Calculated properties

BiSbSe<sub>3</sub> (Pmn2<sub>1</sub>), 2D slab, 3-layer / HSE06+D3(BJ) (remark: doubtful) / electron affinity: 4.00 eV
CdSn<sub>3</sub>Se<sub>4</sub>(10-10) slab (R-3m), 3.6-Å-thick slab / PBEsol / electron affinity: 4.45 eV
Cd<sub>2</sub>GeSe<sub>4</sub>(1 0 1) slab (I-42m), 5.2-Å-thick slab / r²SCAN+rVV10 / electron affinity: 3.77 eV
ThCrS<sub>3</sub>(1 0 0) slab (Pnma), 7.1-Å-thick slab / HSE06 (remark: not the ground state) / electron affinity: 3.22 eV